DFT results

1. an isolated pair of neutral P and Se atoms, lowest electronic state found, relative to the separate atoms: scalar-relativistic ωB97M-V (remark: not checked against measurements) interatomic potential energy U(r) at r = 1.8 Å -2.825 eV, interatomic potential energy U(r) at r = 2 Å -3.787 eV
2. molybdenum–rhodium neutral-atom pair in isolation, lowest-energy state found, with respect to the isolated atoms: scalar-relativistic PBE0 (remark: not checked against measurements) interatomic potential energy U(r) at r = 1.3 Å 38.30 eV, interatomic potential energy U(r) at r = 1.4 Å 21.52 eV, interatomic potential energy U(r) at r = 1.5 Å 11.37 eV, interatomic potential energy U(r) at r = 1.6 Å 5.373 eV, interatomic potential energy U(r) at r = 1.8 Å 0.058 eV, interatomic potential energy U(r) at r = 2 Å -1.583 eV
3. tin–lutetium neutral-atom pair in isolation, lowest-energy state found, with respect to the isolated atoms: scalar-relativistic Hartree-Fock (remark: not checked against measurements) interatomic potential energy U(r) at r = 2.6 Å -1.137 eV
4. strontium–bismuth neutral-atom pair in isolation, lowest-energy state found, with respect to the isolated atoms: scalar-relativistic ωB97M-V (remark: not checked against measurements; lacks spin-orbit coupling, which matters here) interatomic potential energy U(r) at r = 1.1 Å 197.5 eV, interatomic potential energy U(r) at r = 1.2 Å 134.7 eV, interatomic potential energy U(r) at r = 1.3 Å 93.34 eV, interatomic potential energy U(r) at r = 1.4 Å 65.01 eV, interatomic potential energy U(r) at r = 1.5 Å 45.45 eV, interatomic potential energy U(r) at r = 1.6 Å 31.85 eV
5. silver–cadmium neutral-atom pair in isolation, lowest-energy state found, with respect to the isolated atoms: scalar-relativistic MP2 (remark: not checked against measurements) interatomic potential energy U(r) at r = 1.6 Å 19.22 eV, interatomic potential energy U(r) at r = 1.8 Å 7.403 eV, interatomic potential energy U(r) at r = 2 Å 2.472 eV, interatomic potential energy U(r) at r = 2.2 Å 0.491 eV, interatomic potential energy U(r) at r = 2.4 Å -0.221 eV, interatomic potential energy U(r) at r = 2.6 Å -0.400 eV
6. titanium–rubidium neutral-atom pair in isolation, lowest-energy state found, with respect to the isolated atoms: scalar-relativistic LDA (remark: not checked against measurements) interatomic potential energy U(r) at r = 0.25 Å 8648.6 eV, interatomic potential energy U(r) at r = 0.3 Å 5675.9 eV, interatomic potential energy U(r) at r = 0.35 Å 3946.0 eV, interatomic potential energy U(r) at r = 0.4 Å 2706.8 eV, interatomic potential energy U(r) at r = 0.45 Å 1908.8 eV, interatomic potential energy U(r) at r = 0.5 Å 1392.2 eV
7. thallium–lead neutral-atom pair in isolation, lowest-energy state found, with respect to the isolated atoms: scalar-relativistic LDA (remark: not checked against measurements; lacks spin-orbit coupling, which matters here) interatomic potential energy U(r) at r = 2 Å 3.705 eV, interatomic potential energy U(r) at r = 2.2 Å 0.260 eV, interatomic potential energy U(r) at r = 2.4 Å -1.400 eV, interatomic potential energy U(r) at r = 2.6 Å -2.159 eV
8. chromium–tellurium neutral-atom pair in isolation, lowest-energy state found, with respect to the isolated atoms: scalar-relativistic PBE0 (remark: not checked against measurements) interatomic potential energy U(r) at r = 0.3 Å 7959.2 eV, interatomic potential energy U(r) at r = 0.35 Å 5375.2 eV, interatomic potential energy U(r) at r = 0.4 Å 3775.6 eV, interatomic potential energy U(r) at r = 0.45 Å 2736.4 eV, interatomic potential energy U(r) at r = 0.5 Å 2006.3 eV, interatomic potential energy U(r) at r = 0.6 Å 1086.1 eV
9. chromium–krypton neutral-atom pair in isolation, lowest-energy state found, with respect to the isolated atoms: scalar-relativistic PBE0 (remark: not checked against measurements) interatomic potential energy U(r) at r = 0.25 Å 9070.3 eV, interatomic potential energy U(r) at r = 0.3 Å 5958.5 eV, interatomic potential energy U(r) at r = 0.35 Å 4090.4 eV, interatomic potential energy U(r) at r = 0.4 Å 2786.1 eV, interatomic potential energy U(r) at r = 0.45 Å 1963.5 eV, interatomic potential energy U(r) at r = 0.5 Å 1432.7 eV
10. an isolated pair of neutral Rb and Ba atoms, lowest electronic state found, relative to the separate atoms: scalar-relativistic LDA (remark: not checked against measurements) interatomic potential energy U(r) at r = 1.4 Å 66.13 eV, interatomic potential energy U(r) at r = 1.5 Å 47.68 eV, interatomic potential energy U(r) at r = 1.6 Å 34.28 eV, interatomic potential energy U(r) at r = 1.8 Å 18.12 eV, interatomic potential energy U(r) at r = 2 Å 9.749 eV, interatomic potential energy U(r) at r = 2.2 Å 5.254 eV
11. magnesium–cesium neutral-atom pair in isolation, lowest-energy state found, with respect to the isolated atoms: scalar-relativistic ωB97M-V (remark: not checked against measurements) interatomic potential energy U(r) at r = 1.1 Å 89.05 eV, interatomic potential energy U(r) at r = 1.2 Å 64.81 eV, interatomic potential energy U(r) at r = 1.3 Å 47.74 eV, interatomic potential energy U(r) at r = 1.4 Å 35.29 eV, interatomic potential energy U(r) at r = 1.5 Å 26.11 eV, interatomic potential energy U(r) at r = 1.6 Å 19.38 eV
12. manganese–lutetium neutral-atom pair in isolation, lowest-energy state found, with respect to the isolated atoms: scalar-relativistic Hartree-Fock (remark: not checked against measurements) interatomic potential energy U(r) at r = 2.2 Å 2.174 eV
13. an isolated pair of neutral Mo and Pb atoms, lowest electronic state found, relative to the separate atoms: scalar-relativistic Hartree-Fock (remark: not checked against measurements; lacks spin-orbit coupling, which matters here) interatomic potential energy U(r) at r = 1.8 Å 14.06 eV, interatomic potential energy U(r) at r = 2 Å 6.441 eV, interatomic potential energy U(r) at r = 2.2 Å 2.849 eV, interatomic potential energy U(r) at r = 2.4 Å 1.173 eV, interatomic potential energy U(r) at r = 2.6 Å 0.234 eV
14. argon–palladium neutral-atom pair in isolation, lowest-energy state found, with respect to the isolated atoms: scalar-relativistic CCSD(T) (remark: not checked against measurements) interatomic potential energy U(r) at r = 0.3 Å 5844.9 eV, interatomic potential energy U(r) at r = 0.35 Å 4019.9 eV, interatomic potential energy U(r) at r = 0.4 Å 2797.4 eV, interatomic potential energy U(r) at r = 0.45 Å 2011.9 eV, interatomic potential energy U(r) at r = 0.5 Å 1486.6 eV, interatomic potential energy U(r) at r = 0.6 Å 863.5 eV
15. tantalum–thallium neutral-atom pair in isolation, lowest-energy state found, with respect to the isolated atoms: scalar-relativistic CCSD(T) (remark: not checked against measurements; lacks spin-orbit coupling, which matters here) interatomic potential energy U(r) at r = 1.2 Å 138.1 eV, interatomic potential energy U(r) at r = 1.3 Å 91.33 eV, interatomic potential energy U(r) at r = 1.4 Å 61.01 eV, interatomic potential energy U(r) at r = 1.5 Å 40.96 eV, interatomic potential energy U(r) at r = 1.6 Å 27.56 eV, interatomic potential energy U(r) at r = 1.8 Å 11.85 eV
16. an isolated pair of neutral In and Sb atoms, lowest electronic state found, relative to the separate atoms: scalar-relativistic r2SCAN (remark: not checked against measurements) interatomic potential energy U(r) at r = 1.4 Å 48.62 eV, interatomic potential energy U(r) at r = 1.5 Å 31.66 eV, interatomic potential energy U(r) at r = 1.6 Å 20.54 eV, interatomic potential energy U(r) at r = 1.8 Å 8.207 eV, interatomic potential energy U(r) at r = 2 Å 2.676 eV, interatomic potential energy U(r) at r = 2.2 Å 0.171 eV
17. an isolated pair of neutral Cl and Te atoms, lowest electronic state found, relative to the separate atoms: scalar-relativistic r2SCAN (remark: not checked against measurements) interatomic potential energy U(r) at r = 0.6 Å 947.0 eV, interatomic potential energy U(r) at r = 0.7 Å 566.3 eV, interatomic potential energy U(r) at r = 0.8 Å 352.4 eV, interatomic potential energy U(r) at r = 0.9 Å 230.4 eV, interatomic potential energy U(r) at r = 1 Å 154.8 eV, interatomic potential energy U(r) at r = 1.1 Å 105.3 eV
18. zirconium–indium neutral-atom pair in isolation, lowest-energy state found, with respect to the isolated atoms: scalar-relativistic PBE0 (remark: not checked against measurements) interatomic potential energy U(r) at r = 2.2 Å 0.648 eV, interatomic potential energy U(r) at r = 2.4 Å -0.886 eV, interatomic potential energy U(r) at r = 2.6 Å -1.507 eV
19. an isolated pair of neutral Cu and Ga atoms, lowest electronic state found, relative to the separate atoms: scalar-relativistic Hartree-Fock (remark: not checked against measurements) interatomic potential energy U(r) at r = 2 Å 0.935 eV
20. an isolated pair of neutral Mo and Ag atoms, lowest electronic state found, relative to the separate atoms: scalar-relativistic PBE0 (remark: not checked against measurements) interatomic potential energy U(r) at r = 0.3 Å 11535.9 eV, interatomic potential energy U(r) at r = 0.35 Å 7934.7 eV, interatomic potential energy U(r) at r = 0.4 Å 5465.4 eV, interatomic potential energy U(r) at r = 0.45 Å 3874.7 eV, interatomic potential energy U(r) at r = 0.5 Å 2843.3 eV, interatomic potential energy U(r) at r = 0.6 Å 1629.9 eV
21. silicon–lanthanum neutral-atom pair in isolation, lowest-energy state found, with respect to the isolated atoms: scalar-relativistic ωB97M-V (remark: not checked against measurements) interatomic potential energy U(r) at r = 2 Å -0.766 eV, interatomic potential energy U(r) at r = 2.2 Å -2.278 eV
22. molybdenum–iodine neutral-atom pair in isolation, lowest-energy state found, with respect to the isolated atoms: scalar-relativistic ωB97M-V (remark: not checked against measurements) interatomic potential energy U(r) at r = 2.4 Å -2.465 eV
23. nickel–lead neutral-atom pair in isolation, lowest-energy state found, with respect to the isolated atoms: scalar-relativistic PBE0 (remark: not checked against measurements; lacks spin-orbit coupling, which matters here) interatomic potential energy U(r) at r = 1.6 Å 11.52 eV, interatomic potential energy U(r) at r = 1.8 Å 3.158 eV, interatomic potential energy U(r) at r = 2 Å -0.192 eV, interatomic potential energy U(r) at r = 2.2 Å -1.441 eV
24. an isolated pair of neutral Nb and Rh atoms, lowest electronic state found, relative to the separate atoms: scalar-relativistic PBE0 (remark: not checked against measurements) interatomic potential energy U(r) at r = 0.7 Å 897.0 eV, interatomic potential energy U(r) at r = 0.8 Å 527.4 eV, interatomic potential energy U(r) at r = 0.9 Å 307.7 eV, interatomic potential energy U(r) at r = 1 Å 181.7 eV, interatomic potential energy U(r) at r = 1.1 Å 108.5 eV, interatomic potential energy U(r) at r = 1.2 Å 64.16 eV